First-principles data

Formula  Space group  Case  Method  Remark  Result
K2ZnBr4  P21/m  Cu substituting for Zn, 12.5% Cu  PBE0-1/3  doubtful  calculated largest spacing between adjacent energy levels near the Fermi level 3.651 eV
Nb4VN5  P-6m2  neutral V vacancy, 40-atom cell  vdW-DF2  -  average DOS within approximately ±0.4 eV of the Fermi level 0.296 states/eV per atom; spin polarization P close to the Fermi level 17.75 %; cell spin magnetic moment 1.484 μ_B; highest spin moment of any atom 0.453 μ_B